Computed values

DFT-r2SCAN predicts that the (10-12) GaYTeO6 surface (#163) has a valence band maximum below the vacuum level of 6.84 eV. DFT-r2SCAN predicts that the (110) InZnGeAs3 surface (#122) has a valence band maximum below the vacuum level of 5.08 eV.